PbBrI, sheet / PW91 / conduction-band effective mass 0.30 m₀
Lu2YSc3O9 [P3m1, trigonal], (0001) in-plane biaxial strain of -3% / DFT-PBEsol / conduction-band effective mass 1.25 m₀
Sc3In3AlN7 [Cm, monoclinic], (001) in-plane biaxial strain of +1% / DFT-r2SCAN / conduction-band effective mass 0.52 m₀
lanthanum yttrium oxide [P3m1, trigonal] / revPBE / conduction-band effective mass 1.06 m₀
BeBrCl [Pbam, orthorhombic], uniaxial strain ε = -3% along [001] / DFT (LDA) / conduction-band effective mass 0.52 m₀
AlB2N2P [P3m1, trigonal] / DFT-PBEsol / conduction-band effective mass 0.40 m₀
BaSrZr2O6 [P4/mmm, tetragonal], applied [100]–[001] shear of +5.4% / DFT-PBEsol / conduction-band effective mass 0.47 m₀
AlB3N4 [Imm2], at 1.5 GPa / GFN1-xTB (tight binding) (remark: doubtful: it relaxed to a cell whose proportions differ from the given one's by over 8%) / conduction-band effective mass 1.31 m₀
SnSiO4 [P2] / DFT-PBEsol / conduction-band effective mass 0.46 m₀
ZrCl4 [P2/c], at 2 GPa / r²SCAN+D3(BJ) / conduction-band effective mass 2.26 m₀
Li2TaNbO6 [R3, rhombohedral], +2% biaxial strain parallel to (0001), zero out-of-plane strain / DFT-PBEsol / conduction-band effective mass 1.22 m₀
Al4TeSe2S [R3m, rhombohedral] / DFT (LDA) / conduction-band effective mass 0.38 m₀
ordered ZnSe0.25Te0.75 [R3m, rhombohedral] / DFT-PBE / conduction-band effective mass 0.08 m₀
rock-salt potassium bromide [Fm-3m, cubic], pressure: 1 GPa / DFT-PBE / conduction-band effective mass 0.37 m₀ [experiment: KBr (Fm-3m) at ambient pressure: electron mass 0.7 m_e (polaron, cyclotron resonance)]
Sn3SiO8 [R-3] / DFT-r2SCAN / conduction-band effective mass 0.19 m₀
ordered Sn0.25Si0.75C [P-43m, cubic] / DFT-PBE / conduction-band effective mass 0.56 m₀
lead(II) oxide, free-standing 2D crystal / GLLB-SC / conduction-band effective mass 0.37 m₀
ordered ZnS0.5Te0.5 [R3m, rhombohedral] / DFT-PBE (remark: doubtful: the gap is so narrow that the bands may be inverted) / conduction-band effective mass 0.10 m₀
GeCSi2O8 [P3, trigonal], pressure: 15 GPa / DFT-r2SCAN / conduction-band effective mass 0.70 m₀
Ba2ZrTiO6 [Fm-3m, cubic] / DFT-r2SCAN / conduction-band effective mass 0.62 m₀
CsH2SbO4 [P21, monoclinic] / revPBE / conduction-band effective mass 0.74 m₀
indium disilicate [C2/m, monoclinic], at the lattice parameters of Y2Si2O7 / DFT-r2SCAN / conduction-band effective mass 0.35 m₀
thortveitite (scandium disilicate), (001) in-plane biaxial strain of +3% / DFT-PBE / conduction-band effective mass 2.20 m₀
ordered In0.75Ga0.25P [R3m, rhombohedral], -2.4% biaxial strain parallel to (0001), zero out-of-plane strain / PBEsol+D3(BJ) / conduction-band effective mass 0.11 m₀
AlBN2 [P-4m2, tetragonal], (110) in-plane biaxial strain of +2% / DFT-PBE (remark: doubtful) / conduction-band effective mass 0.43 m₀
SbCl3 [R-3], at 1 GPa / rSCAN (remark: doubtful) / conduction-band effective mass 1.54 m₀
SrMn2O4 [C2/c, monoclinic], uniaxial strain ε = +1% along [100] / DFT-PBE (remark: doubtful) / conduction-band effective mass 1.38 m₀
Na2In2O3Se [Imm2, orthorhombic] / DFT-PBE (remark: doubtful: the gap is so narrow that the bands may be inverted) / conduction-band effective mass 0.10 m₀
ordered WS1.25Se0.75 [Cm, monoclinic], uniaxial strain ε = -1% along [001] / PBE+D3(BJ) (remark: doubtful) / conduction-band effective mass 0.48 m₀
MgZn3O4 [P3m1], -3% biaxial strain in the (0001) plane / PBE+D4 / conduction-band effective mass 0.21 m₀
CdZnSn2O6 [R3], +1.5% shear strain between [11-20] and [0001] / DFT-PBE / conduction-band effective mass 0.16 m₀
cubic perovskite cesium calcium bromide / DFT-PBE / conduction-band effective mass 0.34 m₀